DFT results

| crystal | symmetry | case | theory | remark | result |
|---|---|---|---|---|---|
| NaGeNO | Pca2₁, orthorhombic | - | GGA-PBEsol | - | shear modulus (Hill average) 48.45 GPa; Young's modulus (Hill average) 123.1 GPa |
| Cd₂ZnSeTe₂ | Imm2, orthorhombic | - | r2SCAN0 | - | theoretical widest gap near the Fermi level 2.617 eV; theoretical gap between filled and empty levels 2.617 eV |
| InGa₂P₂As | Imm2, orthorhombic | - | GFN1-xTB (tight binding) | - | shear modulus (Hill average) 32.28 GPa; Young's modulus (Hill average) 83.68 GPa |
| Sn₃S₃Te₂Se | - | nanosheet | HSE03 | doubtful | electron affinity 5.62 eV |
| FeCoTe₂ | Imm2, orthorhombic | (100) facet, film thickness 7.9 Å | GGA-PBEsol | - | density of states within about 0.2 eV of the Fermi level 0.815 states/eV per atom; spin polarisation near the Fermi level -14.14 %; largest spin moment on one atom 1.918 μB |
| TaNbP₂ | Imm2, orthorhombic | neutral point defect V_Nb, supercell size: 32 atoms, reference: pure elements | optB88-vdW | doubtful: it includes the strain energy of another functional's geometry | formation energy 4.44 eV |
| face-centered cubic Pd | - | - | GGA-PBE | doubtful | density of states within about 0.4 eV of the Fermi level 1.607 states/eV per atom |
| KNb₄O₅F | P4/mmm, tetragonal | point defect N_O (4-fold site), on 1 of 15 sublattice sites | r²SCAN | - | substitution energy 2.48 eV |
| Ti2Al5 | R-3m | - | MACE-MPA-0 (machine-learned potential) | - | elastic constant C44 32.25 GPa; Poisson's ratio (Hill average) 0.357 |
| Hf₃ZrN₄ | C2/m, monoclinic | (010) facet, film thickness 4.8 Å | DFT-LDA | doubtful: it includes the strain energy of another functional's geometry | surface energy 3.46 J/m2 |
| Ga₄AlAs₄Sb | Cm, monoclinic | (010) facet, film thickness 4.1 Å | r2SCAN+rVV10 | - | theoretical smallest direct gap 1.767 eV |
| ZrSnS₂Se₂ | P2/m, monoclinic | point defect As_Se, on 1 of 8 sublattice sites | DFT-LDA | - | density of states within about 0.4 eV of the Fermi level 0.236 states/eV per atom |